Calculated properties

- amorphous Ga-Zn-O with Ga:Zn = 1:5, Zn atom (bonded to 4 O; 3.61 Å from the defect) (the higher in coupling of 2 such) at an O vacancy holding one H (charge -1; as H on metal; the missing O was bonded to 4 Zn; nearest metals Zn at 1.9 Å, Zn at 2.0 Å, Zn at 2.1 Å, Zn at 2.2 Å and Zn at 3.4 Å): HSE06 on r2SCAN geometries (remark: such values missed their lab check; a learned potential made the glass; it may ionize in a larger cell; metals trap two of the electrons, and in HSE06 such forms are almost never as stable as charge +1) ⁶⁷Zn quadrupole coupling constant (C_Q) 26.3 MHz
- amorphous Ga-Zn-O with Ga:Zn = 1:2, Zn atom (bonded to 4 O at 1.95 to 2.11 Å), melt-quench model no. 5, without defects: r2SCAN with semicore states (remark: such values missed their lab check; a learned potential made the glass) ⁶⁷Zn quadrupole coupling constant (C_Q) 21.0 MHz
- amorphous In-Zn-O with In:Zn = 1:5, Zn atom (bonded to 5 O at 2.03 to 2.28 Å), melt-quench model no. 5, without defects: LAK on r2SCAN geometries (remark: such values missed their lab check; a learned potential made the glass) ⁶⁷Zn quadrupole coupling constant (C_Q) 18.4 MHz